Simulation summary

the reaction Si(CH3)(OC(CH3)(CHC(CH3)(O)))* → acac* + SiCH3* on Ni(111) (acac: acetylacetonate) was studied in harmonic transition-state theory on optB88-vdW//rev-vdW-DF2 (remark: the same calculation in rev-vdW-DF2 missed its lab check on barriers; the saddle has no imaginary mode on a rigid slab), where its decadic logarithm of the forward rate coefficient in s⁻¹ at 200 °C equals 5.2, its decadic logarithm of the forward rate coefficient in s⁻¹ at 300 °C equals 6.5, its decadic logarithm of the forward rate coefficient in s⁻¹ at 400 °C equals 7.4 and its base-10 logarithm of the per-site reverse rate constant in s⁻¹ at 300 °C and unit coverages equals 9.2.

Within harmonic transition-state theory on optB88-vdW//rev-vdW-DF2, the reaction Mo(N(CH3)2)3(NH)* → Mo(N(CH3)2)3* + NH* on Mo/N-terminated β-Mo2N(001) (remark: the same calculation in rev-vdW-DF2 missed its lab check on barriers) is found to have a decadic logarithm of the forward rate coefficient in s⁻¹ at 200 °C of 1.9, a decadic logarithm of the forward rate coefficient in s⁻¹ at 300 °C of 3.9, a decadic logarithm of the forward rate coefficient in s⁻¹ at 400 °C of 5.3 and a base-10 logarithm of the per-site reverse rate constant in s⁻¹ at 300 °C and unit coverages of 1.8.

the reaction cyclo[CH(SiCl2)CHCHCHCH]* → (Cp)* + SiCl2* on Co/Si-terminated CoSi2(110) was studied in harmonic transition-state theory on optB88-vdW//rev-vdW-DF2 (remark: the same calculation in rev-vdW-DF2 missed its lab check on barriers; the saddle has no imaginary mode on a rigid slab), where its decadic logarithm of the forward rate coefficient in s⁻¹ at 200 °C equals 4.0, its decadic logarithm of the forward rate coefficient in s⁻¹ at 300 °C equals 5.4, its decadic logarithm of the forward rate coefficient in s⁻¹ at 400 °C equals 6.5 and its base-10 logarithm of the per-site reverse rate constant in s⁻¹ at 300 °C and unit coverages equals 7.5.

CH3F_ad → CH3_ad + F_ad on δ-Ni2Si (100) (Ni-terminated, axes b < a < c) was studied in harmonic transition-state theory on optB88-vdW//rev-vdW-DF2 (remark: the same calculation in rev-vdW-DF2 missed its lab check on barriers), where its decadic logarithm of the forward rate coefficient in s⁻¹ at 200 °C equals 0.4, its decadic logarithm of the forward rate coefficient in s⁻¹ at 300 °C equals 2.4, its decadic logarithm of the forward rate coefficient in s⁻¹ at 400 °C equals 3.8, its base-10 logarithm of the per-site reverse rate constant in s⁻¹ at 300 °C and unit coverages equals -8.1 and its log10 of the probability of reaction per surface impingement from the gas at 300 °C equals -9.1.

cyclo[CH2CH2CHCHCH](ad) → HCp(ad) + H(ad) on NbSi2(10-12) (Si-terminated) was studied in harmonic transition-state theory on rev-vdW-DF2 (remark: this method missed its lab check on barriers; the surface itself rearranges; the barrier may be far too high, as the path may not begin at the reactant's lowest pose), where its decadic logarithm of the forward rate coefficient in s⁻¹ at 200 °C equals 0.5, its decadic logarithm of the forward rate coefficient in s⁻¹ at 300 °C equals 2.8, its decadic logarithm of the forward rate coefficient in s⁻¹ at 400 °C equals 4.4 and its base-10 logarithm of the per-site reverse rate constant in s⁻¹ at 300 °C and unit coverages equals 2.7.

Within harmonic transition-state theory on r2SCAN+rVV10//rev-vdW-DF2, the surface reaction SiH3OH_ads → SiH3_ads + OH_ads on Mo5Si3(110), Si termination (remark: the same calculation in rev-vdW-DF2 missed its lab check on barriers) is found to have a decadic logarithm of the forward rate coefficient in s⁻¹ at 200 °C of -0.9, a decadic logarithm of the forward rate coefficient in s⁻¹ at 300 °C of 1.4, a decadic logarithm of the forward rate coefficient in s⁻¹ at 400 °C of 3.0, a base-10 logarithm of the per-site reverse rate constant in s⁻¹ at 300 °C and unit coverages of -0.2 and a log10 of the probability of reaction per surface impingement from the gas at 300 °C of -2.5.

Within harmonic transition-state theory on r2SCAN+rVV10//rev-vdW-DF2, the reaction AlH(N(CH3)3)* → AlH* + N(CH3)3* on Al-terminated RuAl(100) (remark: the same calculation in rev-vdW-DF2 missed its lab check on barriers; no saddle was found on the path) is found to have a decadic logarithm of the forward rate coefficient in s⁻¹ at 200 °C of 10.3, a decadic logarithm of the forward rate coefficient in s⁻¹ at 300 °C of 11.1, a decadic logarithm of the forward rate coefficient in s⁻¹ at 400 °C of 11.6 and a base-10 logarithm of the per-site reverse rate constant in s⁻¹ at 300 °C and unit coverages of 9.1.

Within harmonic transition-state theory on optB88-vdW//rev-vdW-DF2, the dissociation of adsorbed CHOH into adsorbed HCO and H on Rh(211) (remark: the same calculation in rev-vdW-DF2 missed its lab check on barriers) is found to have a decadic logarithm of the forward rate coefficient in s⁻¹ at 200 °C of 8.8, a decadic logarithm of the forward rate coefficient in s⁻¹ at 300 °C of 9.7, a decadic logarithm of the forward rate coefficient in s⁻¹ at 400 °C of 10.3 and a base-10 logarithm of the per-site reverse rate constant in s⁻¹ at 300 °C and unit coverages of 6.8.

the loss of one H atom from adsorbed CHOH to the Al/Ir-terminated IrAl(110) surface, leaving HCO* and H* was studied in harmonic transition-state theory on optB88-vdW//rev-vdW-DF2 (remark: the same calculation in rev-vdW-DF2 missed its lab check on barriers), where its decadic logarithm of the forward rate coefficient in s⁻¹ at 200 °C equals 10.7, its decadic logarithm of the forward rate coefficient in s⁻¹ at 300 °C equals 11.1, its decadic logarithm of the forward rate coefficient in s⁻¹ at 400 °C equals 11.5 and its base-10 logarithm of the per-site reverse rate constant in s⁻¹ at 300 °C and unit coverages equals 4.0.

the reaction Al(N(CH3)2)2Br* → Al(N(CH3)2)2* + Br* on Al-terminated Al3Ti(110) was studied in harmonic transition-state theory on RPBE//rev-vdW-DF2, where its decadic logarithm of the forward rate coefficient in s⁻¹ at 200 °C equals 9.9, its decadic logarithm of the forward rate coefficient in s⁻¹ at 300 °C equals 10.4, its decadic logarithm of the forward rate coefficient in s⁻¹ at 400 °C equals 10.8, its base-10 logarithm of the per-site reverse rate constant in s⁻¹ at 300 °C and unit coverages equals 9.8 and its log10 of the probability of reaction per surface impingement from the gas at 300 °C equals 0.0.

Within harmonic transition-state theory on r2SCAN+rVV10//rev-vdW-DF2, the surface reaction HCN* → CN* + H* on the Si-terminated IrSi(011) surface (axes b < a < c) (remark: the same calculation in rev-vdW-DF2 missed its lab check on barriers) is found to have a decadic logarithm of the forward rate coefficient in s⁻¹ at 200 °C of 2.9, a decadic logarithm of the forward rate coefficient in s⁻¹ at 300 °C of 4.7, a decadic logarithm of the forward rate coefficient in s⁻¹ at 400 °C of 6.0, a base-10 logarithm of the per-site reverse rate constant in s⁻¹ at 300 °C and unit coverages of 4.6 and a log10 of the probability of reaction per surface impingement from the gas at 300 °C of 0.0.

Within harmonic transition-state theory on optB88-vdW//rev-vdW-DF2, the reaction N2H4* → NH2NH* + H* on Ir(111) precovered with 13.6 F per nm² (1.03 nm² cell) (remark: the same calculation in rev-vdW-DF2 missed its lab check on clean surfaces' barriers) is found to have a decadic logarithm of the forward rate coefficient in s⁻¹ at 200 °C of -10.2, a decadic logarithm of the forward rate coefficient in s⁻¹ at 300 °C of -6.0, a decadic logarithm of the forward rate coefficient in s⁻¹ at 400 °C of -3.1 and a base-10 logarithm of the per-site reverse rate constant in s⁻¹ at 300 °C and unit coverages of 2.5.

the reaction Ru(EtCp)2* → Ru(EtCp)* + (EtCp)* on Ru(0001) precovered with 5.0 O per nm² (1.59 nm² cell) was studied in harmonic transition-state theory on optB88-vdW//rev-vdW-DF2 (remark: the same calculation in rev-vdW-DF2 missed its lab check on clean surfaces' barriers; a lower path, on which other bonds change too, may exist; the path may rise further; only an estimate, as no saddle converged; may be too fast, as any rise to the separated fragments isn't counted), where its decadic logarithm of the forward rate coefficient in s⁻¹ at 200 °C equals -4.7, its decadic logarithm of the forward rate coefficient in s⁻¹ at 300 °C equals -1.6 and its decadic logarithm of the forward rate coefficient in s⁻¹ at 400 °C equals 0.6.

Within harmonic transition-state theory on rev-vdW-DF2, the elementary step CHCHCHCHCH* + O* → CHCHCHCHC* + OH* on Co(0001) (remark: this method missed its lab check on barriers) is found to have a log10 of the forward rate constant in site⁻¹ s⁻¹ at 200 °C and unit coverages of 2.3, a log10 of the forward rate constant in site⁻¹ s⁻¹ at 300 °C and unit coverages of 4.3, a log10 of the forward rate constant in site⁻¹ s⁻¹ at 400 °C and unit coverages of 5.6 and a base-10 logarithm of the per-site reverse rate constant in s⁻¹ at 300 °C and unit coverages of 5.3.

the reaction MoO(acac)2(OH)* → MoO(acac)2* + OH* on Mo(321) (acac: acetylacetonate) was studied in harmonic transition-state theory on rev-vdW-DF2 (remark: this method missed its lab check on barriers), where its decadic logarithm of the forward rate coefficient in s⁻¹ at 200 °C equals 9.6, its decadic logarithm of the forward rate coefficient in s⁻¹ at 300 °C equals 10.1, its decadic logarithm of the forward rate coefficient in s⁻¹ at 400 °C equals 10.4 and its base-10 logarithm of the per-site reverse rate constant in s⁻¹ at 300 °C and unit coverages equals 3.1.

Within harmonic transition-state theory on optB88-vdW//rev-vdW-DF2, the ε-TaN(10-11) surface reaction N₂H₄(ad) + F(ad) → NH₂NH(ad) + HF(ad) (N termination) (remark: the same calculation in rev-vdW-DF2 missed its lab check on barriers; a reactant or product has no intact minimum) is found to have a log10 of the forward rate constant in site⁻¹ s⁻¹ at 200 °C and unit coverages of -4.5, a log10 of the forward rate constant in site⁻¹ s⁻¹ at 300 °C and unit coverages of -1.1 and a log10 of the forward rate constant in site⁻¹ s⁻¹ at 400 °C and unit coverages of 1.2.

Within harmonic transition-state theory on rev-vdW-DF2, SiFI2(a) → SiFI(a) + I(a) on the Si-terminated (111) face of TiSi2, Strukturbericht C54 (remark: this method missed its lab check on barriers) is found to have a decadic logarithm of the forward rate coefficient in s⁻¹ at 200 °C of 11.3, a decadic logarithm of the forward rate coefficient in s⁻¹ at 300 °C of 11.5, a decadic logarithm of the forward rate coefficient in s⁻¹ at 400 °C of 11.6 and a base-10 logarithm of the per-site reverse rate constant in s⁻¹ at 300 °C and unit coverages of 10.0.

the reaction SiH2N(C(CH3)(NCH(CH3)2))(CH(CH3)2)* → iPr-amd* + SiH2* on Ni/Si-terminated NiSi(010) (axes b < a < c) (iPr-amd: N,N'-diisopropylacetamidinate) was studied in harmonic transition-state theory on optB88-vdW//rev-vdW-DF2 (remark: the same calculation in rev-vdW-DF2 missed its lab check on barriers), where its decadic logarithm of the forward rate coefficient in s⁻¹ at 200 °C equals 4.0, its decadic logarithm of the forward rate coefficient in s⁻¹ at 300 °C equals 5.5, its decadic logarithm of the forward rate coefficient in s⁻¹ at 400 °C equals 6.6 and its base-10 logarithm of the per-site reverse rate constant in s⁻¹ at 300 °C and unit coverages equals 0.0.

Within harmonic transition-state theory on r2SCAN+rVV10//rev-vdW-DF2, SiHI2(a) → SiI2(a) + H(a) on the Si-terminated (111) face of NiSi2 (remark: the same calculation in rev-vdW-DF2 missed its lab check on barriers; a reactant or product has no intact minimum) is found to have a decadic logarithm of the forward rate coefficient in s⁻¹ at 200 °C of 5.7, a decadic logarithm of the forward rate coefficient in s⁻¹ at 300 °C of 7.0 and a decadic logarithm of the forward rate coefficient in s⁻¹ at 400 °C of 8.0.

Within harmonic transition-state theory on rev-vdW-DF2, the reaction MoO(OH)Br2* → MoOBr2* + OH* on Si-terminated Mo3Si(110) (remark: this method missed its lab check on barriers) is found to have a decadic logarithm of the forward rate coefficient in s⁻¹ at 200 °C of 9.7, a decadic logarithm of the forward rate coefficient in s⁻¹ at 300 °C of 10.3, a decadic logarithm of the forward rate coefficient in s⁻¹ at 400 °C of 10.7 and a base-10 logarithm of the per-site reverse rate constant in s⁻¹ at 300 °C and unit coverages of 8.7.

Cl* + H2O* → OH* + HCl* on Al-terminated θ-CuAl2(001) was studied in harmonic transition-state theory on rev-vdW-DF2 (remark: this method missed its lab check on barriers; a lower minimum lies just before the saddle), where its log10 of the forward rate constant in site⁻¹ s⁻¹ at 200 °C and unit coverages equals 7.1, its log10 of the forward rate constant in site⁻¹ s⁻¹ at 300 °C and unit coverages equals 7.9 and its log10 of the forward rate constant in site⁻¹ s⁻¹ at 400 °C and unit coverages equals 8.5.

the loss of one Br atom from adsorbed Al(CH3)3Br to the Al/Sc-terminated Al3Sc(111) surface, leaving Al(CH3)3* and Br* was studied in harmonic transition-state theory on r2SCAN+rVV10//rev-vdW-DF2 (remark: the same calculation in rev-vdW-DF2 missed its lab check on barriers; an adsorbate has partly split), where its decadic logarithm of the forward rate coefficient in s⁻¹ at 200 °C equals 11.8, its decadic logarithm of the forward rate coefficient in s⁻¹ at 300 °C equals 11.9 and its decadic logarithm of the forward rate coefficient in s⁻¹ at 400 °C equals 12.0.

the TiNBr3 + H → TiNBr2 + HBr reaction with all species adsorbed on N/Ti-terminated TiN(100) was studied in harmonic transition-state theory on rev-vdW-DF2 (remark: this method missed its lab check on barriers; freeing the products takes more than this barrier; only an estimate, as no saddle converged; a reactant or product has no intact minimum), where its log10 of the forward rate constant in site⁻¹ s⁻¹ at 200 °C and unit coverages equals -1.0, its log10 of the forward rate constant in site⁻¹ s⁻¹ at 300 °C and unit coverages equals 1.5 and its log10 of the forward rate constant in site⁻¹ s⁻¹ at 400 °C and unit coverages equals 3.3.

the reaction Rh(CH3C(O)CC(CH3)O)(acac)2* → Rh(acac)2* + CH3C(O)CC(CH3)O* on Al/Rh-terminated RhAl(110) (acac: acetylacetonate) was studied in harmonic transition-state theory on rev-vdW-DF2 (remark: this method missed its lab check on barriers; the surface itself rearranges; close to its periodic image, so may depend on the cell's size; the barrier may be too low, as DFT didn't follow the whole path; the barrier may be far too high, as the path may not begin at the reactant's lowest pose; the saddle is mainly another motion than the bond's breaking), where its decadic logarithm of the forward rate coefficient in s⁻¹ at 200 °C equals 4.7, its decadic logarithm of the forward rate coefficient in s⁻¹ at 300 °C equals 6.9 and its decadic logarithm of the forward rate coefficient in s⁻¹ at 400 °C equals 8.4.

the reaction SiHOCH3* → SiOCH3* + H* on Si-terminated TaSi2(10-12) was studied in harmonic transition-state theory on r2SCAN+rVV10//rev-vdW-DF2 (remark: the same calculation in rev-vdW-DF2 missed its lab check on barriers; the surface itself rearranges), where its decadic logarithm of the forward rate coefficient in s⁻¹ at 200 °C equals 12.7, its decadic logarithm of the forward rate coefficient in s⁻¹ at 300 °C equals 12.8 and its decadic logarithm of the forward rate coefficient in s⁻¹ at 400 °C equals 12.9.

Within harmonic transition-state theory on r2SCAN+rVV10//rev-vdW-DF2, the dissociation of adsorbed SiH3CH3 into adsorbed SiH2CH3 and H on Cu(111) (remark: the same calculation in rev-vdW-DF2 missed its lab check on barriers) is found to have a decadic logarithm of the forward rate coefficient in s⁻¹ at 200 °C of 12.9, a decadic logarithm of the forward rate coefficient in s⁻¹ at 300 °C of 12.9, a decadic logarithm of the forward rate coefficient in s⁻¹ at 400 °C of 12.9, a base-10 logarithm of the per-site reverse rate constant in s⁻¹ at 300 °C and unit coverages of 8.4 and a log10 of the probability of reaction per surface impingement from the gas at 300 °C of 0.0.